DFT results

* cubic Fr2RbIrF6 (space group Fm-3m): DFT (r2SCAN) splitting of the top two valence bands 0.00 eV
* InSeI (space group P3m1): r2SCAN+rVV10 splitting of the top two valence bands 0.01 eV
* rhombohedral Ba3Ga2(HPO3)6 (space group R-3): DFT (r2SCAN) splitting of the top two valence bands 0.04 eV
* monoclinic Na3Nd2TmTe6 (space group C2/m): r2SCAN+rVV10 splitting of the top two valence bands 0.00 eV
* triclinic BaV2O2F8 (space group P-1): r2SCAN+rVV10 splitting of the top two valence bands 0.03 eV
* orthorhombic Rb5NbO4F2 (space group Amm2): DFT (r2SCAN) splitting of the top two valence bands 0.01 eV
* LaSeF (space group P63/mmc): DFT (r2SCAN) splitting of the top two valence bands 0.00 eV
* rhombohedral Na3AsO3S (space group R3c): DFT (r2SCAN) splitting of the top two valence bands 0.00 eV
* trigonal TlYMo2O8 (space group P-3m1): DFT (r2SCAN) splitting of the top two valence bands 0.19 eV
* monoclinic NbBrCl3 (space group C2/m): r2SCAN+rVV10 splitting of the top two valence bands 1.06 eV
* cubic LaReCdH6 (space group F-43m): DFT (r2SCAN) splitting of the top two valence bands 0.01 eV
* orthorhombic Ag3B6O10I (space group Pnma): DFT (r2SCAN) splitting of the top two valence bands 0.00 eV
* tetragonal BeAl2Po4 (space group I-4): r2SCAN+rVV10 splitting of the top two valence bands 0.00 eV
* rhombohedral RbZn4Sb3O12 (space group R3): DFT (r2SCAN) splitting of the top two valence bands 0.00 eV
* RaMnH9 (space group P63/mmc): DFT (r2SCAN) splitting of the top two valence bands 0.00 eV
* rhombohedral Na3CaIn3Cl8 (space group R-3m): r2SCAN+rVV10 splitting of the top two valence bands 0.00 eV
* trigonal RbAlMo2O8 (space group P-3m1): DFT (r2SCAN) splitting of the top two valence bands 0.07 eV
* monoclinic RbNdP4O12 (space group P21/c): DFT (r2SCAN) splitting of the top two valence bands 0.00 eV
* triclinic C10H14Cl6N4Sn (space group P-1): r2SCAN+rVV10 splitting of the top two valence bands 0.01 eV
* tetragonal Tl2TiBrCl5 (space group I4mm): r2SCAN+rVV10 splitting of the top two valence bands 0.04 eV
* monoclinic Rb2TiI4Cl2 (space group C2/m): r2SCAN+rVV10 splitting of the top two valence bands 0.00 eV
* C8H8Cd2N16 (space group P21/c): r2SCAN+rVV10 splitting of the top two valence bands 0.00 eV
* monoclinic K3YF6 (space group P21/c): DFT (r2SCAN) splitting of the top two valence bands 0.00 eV
* hexagonal Y3CuGeS7 (space group P63): DFT (r2SCAN) splitting of the top two valence bands 0.00 eV